Si(100)-(2×1), with one OH and one H on each dimer, and every OH on the same side of the row, band of the bend of SiH bonded to three Si (2 modes per cell) at the reacting site after the step O-H* + HfCl4 → O-HfCl3* + HCl, 1.2 nm² cell | DFT (PBEsol) (remark: the product may have lower forms) | ω_harm (intensity-weighted mean): 576 cm-1
(101)-oriented alpha-cristobalite SiO2 with 4.9 Q3 Si-OH surface sites per nm², band of the Si-O stretch of OH bonded to Si (mixed with the motion of the slab's own bonds; one mode per cell) at the reacting site after the step O-H* + Hf(OMe)4 → O-Hf(OMe)3* + MeOH, slab model with a cell area of 1.6 nm² | rev-vdW-DF2 (remark: such values missed their lab check in r2SCAN+rVV10; the product may have lower forms) | harmonic vibrational wavenumber ν̃: 925 cm-1